cubic iridium [Fm-3m], cleavage along a (111) plane doped with Ag at Ir sites, 3.91 Ag atoms/nm² (1 per 4 primitive surface cells), charge-neutral supercell, cleaved between atomic layers 2.22 Å apart by r2SCAN -> decohesion energy for complete rigid separation 4.606 J/m²
orthorhombic dinickel silicide [Pnma], mode I cleavage on (001), Co2Si structure, setting with c > a > b, interlayer spacing 0.63 Å at the cut, Ni termination on both surfaces by r2SCAN -> energy per unit area to pull the two half-crystals rigidly apart by 0.15 Å 0.155 J/m², energy per unit area to pull the two half-crystals rigidly apart by 0.3 Å 0.511 J/m², energy per unit area to pull the two half-crystals rigidly apart by 0.45 Å 0.954 J/m², energy per unit area to pull the two half-crystals rigidly apart by 0.5 Å 1.110 J/m², energy per unit area to pull the two half-crystals rigidly apart by 0.6 Å 1.421 J/m², energy per unit area to pull the two half-crystals rigidly apart by 0.8 Å 2.019 J/m²
cubic titanium mononitride [Fm-3m], cleavage along a (100) plane doped with S at N sites, 2.79 S/nm² (1 per 4 in-plane primitive cells), charge-neutral cell, cleaved between planes 2.12 Å apart, Ti and N in the outermost layer of both faces by r2SCAN -> energy per unit area to pull the two half-crystals rigidly apart by 2.2 Å 2.776 J/m², decohesion energy for complete rigid separation 3.067 J/m²
cubic strontium titanium oxide [Pm-3m], mode I cleavage on (111), cubic perovskite structure, cleavage dividing the atoms of one atomic plane between the two halves, O-terminated on one surface and SrO-terminated on the other by r2SCAN (remark: in r2SCAN the structure is unstable, or nearly so, even before it's strained; this cut was chosen for its relaxed work, and a flat one may break fewer bonds) -> energy per unit area to pull the two half-crystals rigidly apart by 1.4 Å 3.819 J/m², energy per unit area to pull the two half-crystals rigidly apart by 1.9 Å 4.578 J/m², energy per unit area to pull the two half-crystals rigidly apart by 2.6 Å 5.091 J/m², energy per unit area to pull the two half-crystals rigidly apart by 3.6 Å 5.347 J/m²